Simulation summary

trigonal GeZr2S3Se3 (space group No. 156) ((10-10)-plane biaxial strain: +1.5%) was studied in vdW-DF2 (remark: without LO-TO splitting), where its highest zone-center phonon frequency equals 296 cm⁻¹.
Within r²SCAN, rhombohedral Sc2SnSb (space group No. 166) (remark: without LO-TO splitting) is found to have a highest zone-center phonon frequency of 237 cm⁻¹.
Within HSE06, C54 TiSi2 (space group Fddd) (+1.2% uniaxial strain along [100]) (remark: without LO-TO splitting) is found to have a highest zone-center phonon frequency of 447 cm⁻¹.
TiAl3-type Pd3In (space group I4/mmm) (+0.75% uniaxial strain along [110]) was studied in PBEsol (remark: without LO-TO splitting), where its highest zone-center phonon frequency equals 207 cm⁻¹.
Within PBEsol, antiperovskite Co3InN (constrained to the Co3PdN lattice) (remark: without LO-TO splitting) is found to have a highest zone-center phonon frequency of 571 cm⁻¹.
Within r²SCAN, hexagonal Ca4N2ClI (space group No. 187) (-1% strain applied along the [11-20] axis) (remark: without LO-TO splitting) is found to have a highest zone-center phonon frequency of 498 cm⁻¹.
AuGaTe2 (space group I-42d) (+3.6% uniaxial strain along [110]) was studied in PBEsol (remark: without LO-TO splitting), where its highest zone-center phonon frequency equals 195 cm⁻¹.
D03 Fe3Al was studied in r²SCAN (remark: without LO-TO splitting), where its highest zone-center phonon frequency equals 355 cm⁻¹.
Within PET-OMAD-S (machine-learned potential), hexagonal Mg4IrAuSn2 (space group No. 187) (remark: without LO-TO splitting) is found to have a highest zone-center phonon frequency of 302 cm⁻¹.
Within r2SCAN+D3(BJ), Cu2Te (space group C2/m) (remark: without LO-TO splitting) is found to have a highest zone-center phonon frequency of 229 cm⁻¹.
orthorhombic KNa2P (space group No. 59) ((001)-plane biaxial strain: -0.75%) was studied in WC (remark: without LO-TO splitting), where its highest zone-center phonon frequency equals 238 cm⁻¹.
orthorhombic ordered Sn0.4Si0.6 (space group No. 44) (under 3 GPa pressure) was studied in r²SCAN (remark: without LO-TO splitting), where its highest zone-center phonon frequency equals 461 cm⁻¹.
rhombohedral CsIrS2 (space group No. 166) was studied in MACE-MPA-0 (machine-learned potential) (remark: without LO-TO splitting), where its highest zone-center phonon frequency equals 327 cm⁻¹.
AuGeBi (space group P3m1) was studied in PBEsol (remark: without LO-TO splitting), where its highest zone-center phonon frequency equals 159 cm⁻¹.
rhombohedral CoAl4As4Se (space group No. 160) was studied in PET-OMat-S (machine-learned potential) (remark: without LO-TO splitting), where its highest zone-center phonon frequency equals 363 cm⁻¹.
trigonal TaTi2SiC4 (space group No. 156) was studied in MACE-MPA-0 (machine-learned potential) (remark: without LO-TO splitting), where its highest zone-center phonon frequency equals 594 cm⁻¹.
Within optB88-vdW, orthorhombic Ba2PbF6 (space group No. 71) ((010)-plane biaxial strain: +1.6%) (remark: without LO-TO splitting) is found to have a highest zone-center phonon frequency of 315 cm⁻¹.
monoclinic CaAsN (space group No. 11) was studied in PET-OMAD-S (machine-learned potential) (remark: without LO-TO splitting), where its highest zone-center phonon frequency equals 746 cm⁻¹.
V4Rh (space group I4/m) (on the lattice of Ta4Rh) was studied in PBEsol (remark: without LO-TO splitting), where its highest zone-center phonon frequency equals 196 cm⁻¹.
Within rev-vdW-DF2, rhombohedral Ta4W (space group No. 166) (remark: without LO-TO splitting) is found to have a highest zone-center phonon frequency of 172 cm⁻¹.
Within PET-OMat-S (machine-learned potential), InGa3N3Sb (space group Pm) (remark: without LO-TO splitting) is found to have a highest zone-center phonon frequency of 676 cm⁻¹.
cubic CuLi (space group No. 221) was studied in HSE06 (remark: without LO-TO splitting), where its highest zone-center phonon frequency equals 362 cm⁻¹.
Within PET-OMAD-S (machine-learned potential), trigonal In6NP2As3 (space group No. 156) ((0001)-plane biaxial strain: +2%) (remark: without LO-TO splitting) is found to have a highest zone-center phonon frequency of 502 cm⁻¹.
orthorhombic Na2H2I3Br (space group No. 42) was studied in r²SCAN (remark: without LO-TO splitting), where its highest zone-center phonon frequency equals 1074 cm⁻¹.